DFT results

transition-state theory on r2SCAN+rVV10 (no better than guessing on published processes) run on bare Ru(0001) vs. hydroxylated m-ZrO2(-111), σ(μ-OH) = 4.5 nm⁻², initial uptake of bis(ethylcyclopentadienyl)ruthenium after the inhibitor butylphosphonic acid (100 Pa; a full layer wherever it stays), precursor supplied at 10 Pa (remark: this method missed its lab check on sticking probabilities; first steps on ideal surfaces, not a film's selectivity; this approach missed its lab check on selectivity; uptake on Ru(0001) may be too low; uptake on ZrO2 may be too low) finished: log10 of the uptake rate on Ru(0001) over that on ZrO2 (150 °C) = -52.4, log10 of the uptake rate on Ru(0001) over that on ZrO2 (250 °C) = -42.4
r2SCAN+rVV10 run on otherwise H-terminated GaN(0001), reaction Ga(CH3)3(g) + NH2* → NH(Ga(CH3)2)* + CH4(g) (exchange with a surface group; the two bonds swap partners) at a surface Ga atom, 3/4 ML H, with an H-terminated Ga neighbour, 1.05 nm² supercell (remark: not checked against measurements; other bonds change too; the surface rearranged as it relaxed) finished: activation barrier (from the start of the path) = 2.22 eV, transition-state energy (relative to the separated reactants) = 0.21 eV, reverse barrier (from the adsorbed products) = 1.35 eV
ωB97M-V//ωB97X-D3(BJ) run on gaseous CHF2CN, name: difluoroacetonitrile (remark: not checked against measurements; the ion is at best metastable) finished: anion vertical detachment energy (the anion is much stretched) = 2.56 eV
TASK run on an O vacancy with added N near the interface of amorphous HfO2 on amorphous In3GaZn2O8, 0.0 Å into the amorphous HfO2 from interface 2 (remark: one site in one model; a metastable level in HSE06; the glass itself may hold the carrier; the same calculation in HSE06 missed its lab check) finished: transition level above valence band of amorphous In3GaZn2O8 (0/-1) = 0.76 eV
CCSD(T)//ωB97X-D3(BJ) run on the gas-phase ion-pair formation e⁻ + HfCl3(OMe) → HfCl2(OMe)⁺ + Cl⁻ + e⁻ (remark: not checked against measurements) finished: thermochemical threshold energy at 0 K = 8.88 eV
LAK on r2SCAN geometries run on amorphous InGaZnO4, Ga atom (bonded to 5 O; to 6 O without the defect; 2.93 Å from the defect) at interstitial H (charge +1; as a hydroxyl; nearest metals In at 2.4 Å, In at 2.6 Å, Ga at 2.9 Å, In at 3.0 Å and Ga at 3.1 Å) (remark: such values missed their lab check; a learned potential made the glass) finished: quadrupole coupling C_Q of ⁷¹Ga = -15.5 MHz
rev-vdW-DF2 run on Co(CO)3(NO) on a (2×2)-O overlayer at fcc hollows on Ir(111), θ_O = 1/4 ML, undissociated, 0.98 molecules/nm² (remark: not checked against measurements; partly dissociated, with a bond stretched by over 18%; at best metastable, as a reacted form is lower in r2SCAN+rVV10) finished: adsorption energy (negative if bound) = -1.70 eV
PBEsol + Landauer transport run on F interstitial at the asymmetric 70° (10 -6 -4 1)/(8 -6 -2 -9) grain boundary in hcp Ru, stability rank 72 (of 79 sites, from the most stable down) by ML interatomic potential, 0.99 solute atoms per nm² of area (remark: the same calculation in r2SCAN missed its lab check on pure metals' clean boundaries; it moved off that site as it relaxed) finished: specific resistance added to the clean boundary's = 0.124 fΩ m², specific resistance = 0.886 fΩ m², mean electron reflection probability (incident from the (10 -6 -4 1) grain) = 55.5 %, mean electron reflection probability (incident from the (8 -6 -2 -9) grain) = 60.9 %, Landauer conductance per area = 0.6566 ×10¹⁵ S/m²
r2SCAN+rVV10 run on methylated a-SiO2 slab modeling SiOCH, bearing 2.8 Si-CH3 groups and 1.4 OH groups per nm², reaction O-H* + Ru(EtCp)(dmpd) → O-Ru(EtCp)* + Hdmpd (Ru(EtCp)(dmpd) = (2,4-dimethylpentadienyl)(ethylcyclopentadienyl)ruthenium) at a full inhibitor layer of bis(dimethylamino)dimethylsilane (bound by SiMe2(NMe2)2 + H* → SiC4H12N* + C2H7N; 0.7 per nm²), supercell area of 1.45 nm² (remark: one patch of a glass that a learned potential made; the slab may have a lower form) finished: reacting H-C distance at the transition state = 1.44 Å, reacting Ru-O distance at the transition state = 2.17 Å, reacting O-H distance at the transition state = 1.18 Å, reacting Ru-C distance at the transition state (shortest of 5) = 2.13 Å, reacting Ru-C distance at the transition state (longest of 5) = 3.52 Å
CCSD(T)//PBE0-D3(BJ) run on gas-phase reaction GeMe3(NEtMe) → GeMe3 + NEtMe (remark: not checked against measurements) finished: bond dissociation enthalpy at 298 K = 322.5 kJ/mol
r2SCAN+rVV10//rev-vdW-DF2 in VASP run on C11b WSi2 finished: energy of formation = -0.32 eV/atom; vs observed: formation enthalpy = -22.168 kcal/mol (298 K)
ωB97X-D3(BJ) run on gas-phase silylation TS for HfCl4 + SiH2Cl2 → Hf(SiHCl2)Cl3 + HCl, on the singlet surface finished: magnitude of the imaginary frequency = 380 cm-1, Hf-Cl distance (additional bond between the two reactants) = 2.72 Å, Hf-Cl Mayer bond order (additional bond between the two reactants) = 0.37, total Hirshfeld charge on the first reactant's atoms = -0.07 e
HSE06 at r2SCAN's lattice run on 4H-SiC in P63mc, F on C's site next to Ga on Si's site, 4H polytype, charge 0, Cs symmetry, local vibrational mode: the only one, mainly a stretch of Si-F, in a phonon gap (remark: its lab check passed, but had no case like this) finished: harmonic wavenumber = 700 cm-1
B2GP-PLYP-D3(BJ)//ωB97X-D3(BJ) run on the gas-phase dissociative ionization e⁻ + SbEt → Sb + C2H5⁺ + 2 e⁻ (remark: not checked against measurements) finished: thermochemical threshold energy at 0 K = 9.97 eV
optB88-vdW//rev-vdW-DF2 run on Al(CH3)3Br(ads) → Al(CH3)2Br(ads) + CH3(ads) on Mo(321) (remark: this method puts whole depositions too far uphill) finished: reaction energy (each species adsorbed separately) = -1.38 eV
ωB97X-D3(BJ) run on gaseous RuH(CO)4, name: tetracarbonylhydridoruthenium finished: lowest Hirshfeld spin population on one carbonyl ligand = 0.06, highest Hirshfeld spin population on one carbonyl ligand = 0.14